Calculated properties

When As2Au4Sr3 (No. 12) is calculated with r2SCAN+rVV10, the imaginary part of the interband dielectric function at 3 eV is 10 and the imaginary part of the interband dielectric function at 5 eV is 6.8. We ran r2SCAN on Ir3Lu5 (No. 193) and found that its atomic volume is 22 Å³/atom.